Simulation summary

crystal	symmetry	system	method	remark	result
BaLaCuSe3	Pnma, no. 62	-	r2SCAN+rVV10	-	square root of the per-axis mean-square displacement (MSD) of Ba at 298 K 0.107 Å; square root of the per-axis mean-square displacement (MSD) of La at 298 K 0.092 Å; square root of the per-axis mean-square displacement (MSD) of Cu at 298 K 0.130 Å; square root of the per-axis mean-square displacement (MSD) of Se at 298 K 0.097 Å
Sc3Zr3IrTe2	P-62m, no. 189	-	PBEsol + SOC	-	Drude plasma frequency 2.8 eV; Fermi velocity vF (rms) 0.29 ×10⁶ m/s; density of states at the Fermi level for both spins 0.74 per eV per atom; electron-phonon interaction constant λel-ph 0.48; transport e-ph coupling strength (λtr) 0.62; λtr-weighted median phonon energy 13 meV
Cs3RbK2Bi2	P3m1, no. 156	calculated at 300 K	r2SCAN+rVV10	-	κ_lat (a axis) 0.40 W/m·K; b-axis lattice thermal conductivity 0.40 W/m·K; lattice part of the thermal conductivity along c 0.44 W/m·K
C7H7KO6S	P-1, no. 2	-	r2SCAN+rVV10	-	average vibrational frequency of the potassium atoms 125 cm-1; average vibrational frequency of the hydrogen atoms 1674 cm-1; average vibrational frequency of the carbon atoms 877 cm-1; average vibrational frequency of the oxygen atoms 470 cm-1; average vibrational frequency of the sulfur atoms 650 cm-1
gypsum (CaSO4·2H2O)	-	-	r2SCAN+rVV10	-	upper limit of the phonon spectrum 3689 cm-1; maximum longitudinal phonon frequency at the Gamma point 3689 cm-1; first moment of the normalized phonon density of states 863 cm-1; TD derived from the average phonon frequency 1656 K; width of the widest forbidden frequency range between phonon bands 1795 cm-1; ZPE 160.5 meV/atom
Sr6TiO8	Fm-3m	-	DFT-r2SCAN	-	αe 3.38; electron polaron binding energy Ep 211 meV; electron effective mass including polaronic renormalisation 1.9 m_0; hole polaron coupling constant (Froehlich alpha) 4.93; binding energy of the hole polaron 316 meV; mean longitudinal optical phonon energy 59 meV
RuAsP	Pmn2_1, no. 31	mobile electrons	HSE06 + SOC	-	Seebeck coefficient at room temperature and a carrier concentration of 1e+18 cm⁻³ -505 uV/K; Seebeck coefficient at room temperature and a carrier concentration of 1e+19 cm⁻³ -310 uV/K; Seebeck coefficient at room temperature and a carrier concentration of 1e+20 cm⁻³ -137 uV/K; Seebeck coefficient at room temperature and a carrier concentration of 1e+21 cm⁻³ -34 uV/K
Pb2WO5	C2/m, no. 12	holes in the valence band	HSE06 + SOC	-	Seebeck coefficient at room temperature and a carrier concentration of 1e+18 cm⁻³ 633 uV/K; Seebeck coefficient at room temperature and a carrier concentration of 1e+19 cm⁻³ 435 uV/K; Seebeck coefficient at room temperature and a carrier concentration of 1e+20 cm⁻³ 237 uV/K; Seebeck coefficient at room temperature and a carrier concentration of 1e+21 cm⁻³ 57 uV/K
SiPN3	P21	-	DFT-r2SCAN	signs depend on the cell's orientation	e34 coefficient -0.32 C/m²; e36 coefficient -0.11 C/m²
rock-salt ScN	Fm-3m, no. 225	-	DFT-r2SCAN	-	average second-order on-site IFC of Sc atoms 238 N/m; average second-order on-site IFC of N atoms 197 N/m
LaHfTaO6	P-31c, no. 163	calculated at 600 K	DFT-r2SCAN	-	median free path ℓ of the phonons that carry heat 9.7 nm; median phonon group velocity (heat-carrying modes) 2.4 km s⁻¹; τ_median of heat-conducting phonons 3.8 ps
La3Si2O8F	C2/c, no. 15	-	DFT-r2SCAN	-	vib. free energy (50 K) 72 meV/atom; vib. free energy (100 K) 71 meV/atom; vib. free energy (200 K) 60 meV/atom; vib. free energy (298 K) 43 meV/atom; vib. free energy (600 K) -46 meV/atom; vib. free energy (1000 K) -217 meV/atom
Ge2MoO6	C2/c, no. 15	-	r2SCAN+U	-	energy above the convex hull 109 meV/atom; calculated density 4.70 g/cm^3
BaCuTe2O7	Ama2, no. 40	-	DFT-r2SCAN	-	Cu spin moment magnitude (with SOC) 0.67 Bohr magnetons
Ba2CaIn2As4	C2/m, no. 12	calculated at 600 K	r2SCAN+rVV10	-	ω at 50% κph accumulation 35 cm-1; ω at 90% κph accumulation 93 cm-1
IrSiS	P21/c	-	HSE06 + SOC	-	intrinsic carrier concentration ni at T = 900 K 4.3e+15 cm^-3
Ga2Se5	C2/m, no. 12	mobile electrons	HSE06 + SOC	-	maximum PF/τ at room temperature with a Seebeck coefficient of at least 100 μV/K in magnitude 5.7 ×10¹⁰ W/(m K² s)
Ag2GeTe3	Cc, no. 9	-	r2SCAN + SOC	The undoped crystal's own electrons and holes change the coefficient by 10 μV/K or more up to 10¹⁹ per cm³ at 300 K, up to 10¹⁹ at 600 K and up to 10²⁰ at 900 K, and the second set's often at heavier doping and lower temperature too. Those values, of which some even have their sign reversed, hang on the gap, and on giving electrons and holes the same relaxation time. r2SCAN usually makes a gap too narrow. HSE06 gives these bands a gap of 0.27 eV	σ3/τ (undoped, 300 K) 0.16 ×10¹⁸ per Ω m s; σ3/τ (undoped, 600 K) 0.81 ×10¹⁸ per Ω m s; σ3/τ (undoped, 900 K) 2.1 ×10¹⁸ per Ω m s
Ga4As3P	P-43m	-	HSE06 + SOC	-	intrinsic σ/τ at 900 K 0.00024 ×10¹⁸ per Ω m s
Ac2GeCl2	P-3m1, no. 164	-	r2SCAN+rVV10	-	vib. free energy (50 K) 22 meV/atom; vib. free energy (100 K) 16 meV/atom; vib. free energy (200 K) -10 meV/atom; vib. free energy (298 K) -48 meV/atom; vib. free energy (600 K) -206 meV/atom; vib. free energy (1000 K) -476 meV/atom
C8H14O12Sr2	P21/c	-	r2SCAN and r2SCAN+rVV10	-	ε(0) 5
CaGa2As2	R-3m, no. 166	-	HSE06 + SOC	-	a-axis electrical conductivity per relaxation time σ/τ of the undoped material at room temperature 0.00052 ×10¹⁸ per Ω m s; a-axis electrical conductivity per relaxation time σ/τ of the undoped material at 600 K 0.060 ×10¹⁸ per Ω m s; a-axis electrical conductivity per relaxation time σ/τ of the undoped material at 900 K 0.41 ×10¹⁸ per Ω m s; undoped conductivity σ along lattice vector c divided by scattering time τ at room temperature 0.0017 ×10¹⁸ per Ω m s; undoped conductivity σ along lattice vector c divided by scattering time τ at 600 K 0.17 ×10¹⁸ per Ω m s; undoped conductivity σ along lattice vector c divided by scattering time τ at 900 K 1.0 ×10¹⁸ per Ω m s
SrMn4O8	C2/m, no. 12	-	r2SCAN+U	-	upper limit of the phonon spectrum 682 cm-1; maximum longitudinal phonon frequency at the Gamma point 675 cm-1; first moment of the normalized phonon density of states 390 cm-1; TD derived from the average phonon frequency 749 K; width of the widest forbidden frequency range between phonon bands 0 cm-1; ZPE 72.6 meV/atom
Ta4AlC3	P63/mmc	-	DFT-r2SCAN	-	square root of the per-axis mean-square displacement (MSD) of Ta at 298 K 0.048 Å; square root of the per-axis mean-square displacement (MSD) of Al at 298 K 0.082 Å; square root of the per-axis mean-square displacement (MSD) of C at 298 K 0.057 Å
W3Se2S4	P-6m2, no. 187	-	DFT-r2SCAN	-	powder SHG coefficient 10.2 pm/V; max. d_SHG (all polarizations parallel) 14.8 pm/V; Miller's ratio 0.012 pm/V
Hf2TiPd4Sb4	I-42m, no. 121	-	DFT-r2SCAN	-	powder SHG coefficient 118 pm/V; max. d_SHG (all polarizations parallel) 162 pm/V; Miller's ratio 0.024 pm/V
YTiO3F	C2/m, no. 12	calculated at 300 K	DFT-r2SCAN	-	50% quantile of the κL-weighted phonon frequency distribution for a 100 nm grain size 84 cm-1; 90% quantile of the κL-weighted phonon frequency distribution for a 100 nm grain size 375 cm-1
orthorhombic-II HfO2	-	mobile electrons	r2SCAN + SOC	-	Seebeck coefficient at 900 K and a carrier concentration of 1e+18 cm⁻³ -629 uV/K; Seebeck coefficient at 900 K and a carrier concentration of 1e+19 cm⁻³ -432 uV/K; Seebeck coefficient at 900 K and a carrier concentration of 1e+20 cm⁻³ -238 uV/K; Seebeck coefficient at 900 K and a carrier concentration of 1e+21 cm⁻³ -79 uV/K
Mn4Al11	P-1	-	DFT-r2SCAN	-	magnetization M 0.1 μB/atom
BiAsS3	Pnma, no. 62	-	r2SCAN and r2SCAN+rVV10	-	max. polar LO freq. 339 cm-1
LiSbS2	C2/c, no. 15	-	r2SCAN + SOC	The undoped crystal's own electrons and holes change the coefficient by 10 μV/K or more up to 10¹⁸ per cm³ at 600 K and up to 10¹⁹ at 900 K, and the second set's often at heavier doping and lower temperature too. Those values hang on the gap, and on giving electrons and holes the same relaxation time. r2SCAN usually makes a gap too narrow. HSE06 gives these bands a gap of 0.92 eV	relaxation-time-normalized electrical conductivity of the undoped crystal along its most conductive axis at room temperature 4.9e-05 ×10¹⁸ per Ω m s; relaxation-time-normalized electrical conductivity of the undoped crystal along its most conductive axis at 600 K 0.038 ×10¹⁸ per Ω m s; relaxation-time-normalized electrical conductivity of the undoped crystal along its most conductive axis at 900 K 0.44 ×10¹⁸ per Ω m s; undoped electrical conductivity over relaxation time along the second principal axis at room temperature 3.1e-05 ×10¹⁸ per Ω m s; undoped electrical conductivity over relaxation time along the second principal axis at 600 K 0.027 ×10¹⁸ per Ω m s; undoped electrical conductivity over relaxation time along the second principal axis at 900 K 0.33 ×10¹⁸ per Ω m s
Dy2Co(SO4)2(TeO3)2	P-1, no. 2	-	r2SCAN+U and HSE06	-	wavenumber of the most intense infrared band 1162 cm-1; IIR of the strongest band 2274 km/mol; total infrared absorption intensity 14147 km/mol; max. polar LO freq. 1228 cm-1